At the r²SCAN+rVV10 level, a rhodium substitutional on magnesium (RhMg) in CdMg₃Te₄ (P4̄3m, No. 215) (ordered phase of the alloy) (remark: this charge state isn't settled) shows a nearest-neighbour distance d_NN of Rh (neighbour: Te), charge +1 of 2.62 angstrom and a displacement of Rh from the lattice site in charge state +1 of 0.01 angstrom.